Compound & Case & Method & Remark & Result \\
\hline
amorphous form of InGaZnO₄ & O atom (bonded to 1 In, 1 Ga and 2 Zn; 3.39 Å from the defect) at an O vacancy holding two H (charge +2; as one H on metal and a hydroxyl; the missing O was bonded to 1 In and 2 Ga; nearest metals Ga at 1.9 Å, Ga at 2.1 Å, In at 2.3 Å, Zn at 2.9 Å and Zn at 3.1 Å) & LAK on r2SCAN geometries & such values missed their lab check; a learned potential made the glass; includes a lasting rearrangement of the glass & nuclear quadrupole coupling constant C_Q of ¹⁷O -1.67 MHz \\
amorphous indium gallium zinc oxide with an atomic ratio of In:Ga:Zn = 4:2:3 & O atom (bonded to 1 In, 1 Ga and 2 Zn at 1.92 to 2.10 Å), quenched, defect-free, sample ID 5 & r2SCAN meta-GGA & such values missed their lab check; a learned potential made the glass; the sign means little, as η is near 1 & nuclear quadrupole coupling constant C_Q of ¹⁷O 1.45 MHz; quadrupolar asymmetry parameter η_Q 0.94 \\